{"compound": "MoFe4", "space_group": "#139", "method": "TASK", "remark": "doubtful", "net magnetic moment [μB per atom]": 2.0}